Formula	Case	Theory	Remark	Unrelaxed +1 → 0 transition level above the valence band of orthorhombic HfO₂ [eV]	Reorganisation energy released in charge state 0 after vertical charge transition from +1 [eV]	Unrelaxed 0 → +1 transition level above the valence band of orthorhombic HfO₂ [eV]	Reorganisation energy released in charge state +1 after vertical charge transition from 0 [eV]	Mass-weighted distortion ΔQ (+1/0) [amu^½ Å]
O vacancy close to the o-HfO₂(100)/a-SiO₂ heterointerface	interface 1, 4.5 Å deep in orthorhombic HfO₂, Hf coordination 3	HSE06	one site in one model; this method missed its lab check	5.22	1.00	3.15	1.07	3.9